DFT results

K4AuI2Cl (space group Cmmm) was studied in r²SCAN, where its ΔE relative to the P-1 configuration equals 7.282 meV atom⁻¹.
Sn2S3Se (space group P1) was studied in TM (remark: doubtful: it includes the strain energy of another functional's geometry), where its ΔE relative to the P-1 configuration equals 1.549 meV atom⁻¹.